crystal & case & functional & remark & quadrupole coupling C_Q of ¹⁷O [MHz] \\
\hline
amorphous InGaZnO4 & O atom (bonded to 1 In, 1 Ga and 2 Zn; 2.74 Å from the defect) at an O vacancy (charge +2; the missing O was bonded to 1 In and 3 Zn; nearest metals Zn at 2.0 Å, Zn at 2.1 Å, In at 2.3 Å, Zn at 2.6 Å and In at 3.2 Å) & LAK on r2SCAN geometries & such values missed their lab check; a learned potential made the glass & -1.76 \\